Computed values

r²SCAN+rVV10 predicts that a surface Mo atom (bonded to 10 Mo, and to Se of the adsorbate; level with the adsorbate-free surface's top heavy atom; one of 3 alike) beside reacted H2Se (split into Se (on Mo) and 2 × H (on Mo)) on adsorbate-free Mo (110) facet (adsorption density 0.89 nm⁻²) (remark: other products may be lower) has a minimum Mo–Mo bond length of 2.66 Å, a longest Mo-Mo bond distance of 3.29 Å and a Mo(surface)-Se(adsorbate) bond distance of 2.53 Å.